Calculated properties

1. Sc5RhIn4 (space group P4/mmm), (101) surface, 12.5 Å film: HSE06 (remark: doubtful) workfunction 3.4 eV
2. Fe4GaAl3 (space group Pmmm), Co substituting for Fe (next to 8 Al), 1 in 16: PBEsol D(E) averaged from about 0.4 eV below to about 0.4 eV above EF 1.044 states/eV per atom, spin polarization ratio near the Fermi energy -55.35 %, total magnetic moment per cell 10.09 μ_B, maximum atom-resolved spin moment 1.001 μ_B
3. Hf3Ta2S2Se8 (space group Cm), neutral Ta vacancy (next to 1 S and 5 Se), 30-atom cell: r2SCAN+rVV10 D(E) averaged from about 0.4 eV below to about 0.4 eV above EF 0.246 states/eV per atom
4. orthorhombic Ti₅TaRu₆ (space group Immm, orthorhombic), neutral ruthenium on the titanium site (site 1 of 3), supercell size: 24 atoms: HSE06 D(E) averaged from about 0.4 eV below to about 0.4 eV above EF 0.344 states/eV per atom
5. NiB4 (space group R-3m): r²SCAN volume per atom 7 Å³/atom
6. MnP-type iridium monosilicide, (010) slab, 4.9-Å-thick slab: r²SCAN average distance from each atom to its closest neighbor 2.335 Å, z_max − z_min of the slab's atomic positions 3.275 Å, minimum atomic pair distance r_min 2.312 Å
7. Fe3As (space group Pm-3m): LDA D(E) averaged from about 0.2 eV below to about 0.2 eV above EF 1.615 states/eV per atom, mean Fermi velocity ⟨vF⟩ 1.594 10⁵ m/s, spin polarization ratio near the Fermi energy -70.82 %, maximum atom-resolved spin moment 1.122 μ_B
8. KTlCu2Cl4 (space group I222), (010) surface, 11.0 Å film: HSE06 IP 6.8 eV
9. monoclinic BaH₄O₂Br₂ (space group C2/c, monoclinic), neutral missing oxygen atom, 36-site supercell, all Δμ = 0 relative to the elemental phases: MACE-MPA-0 (machine-learned potential) ΔEf 3.7 eV
10. orthorhombic Zn₄SSeTe₂ (space group Amm2, orthorhombic): SevenNet-l3i5 (machine-learned potential) θD from the mean sound velocity 227.3 K
11. monoclinic La₄SnSbSe₂ (space group P2/m, monoclinic), neutral tin on the selenium site (site 2 of 2), supercell size: 32 atoms: r²SCAN D(E) averaged from about 0.4 eV below to about 0.4 eV above EF 0.305 states/eV per atom
12. FePtNi (space group C2): SevenNet-0 (machine-learned potential) compression modulus 163 GPa
13. CaSnO₃ (calcium stannate), (110)-oriented film, ca. 12 Å thick, in the ordered crystal's own setting, outermost Ca sites occupied by Pb: HSE06 electron affinity 3.3 eV
14. trigonal SrPtTeO₆ (space group P312, trigonal), (112̄0) slab, 10.5-Å-thick slab: HSE06 theoretical min. direct gap 2.288 eV
15. hexagonal WRh₃ (space group P6₃/mmc, hexagonal), tungsten-site titanium, site fraction 1/6: PBEsol D(E) averaged from about 0.4 eV below to about 0.4 eV above EF 0.660 states/eV per atom
16. triclinic Mg₃In₂Sn₃ (space group P1̄, triclinic), indium-site aluminum, site fraction 1/8: HSE06 (remark: doubtful: this method may have relaxed the cell to another structure than the given one) D(E) averaged from about 0.4 eV below to about 0.4 eV above EF 0.355 states/eV per atom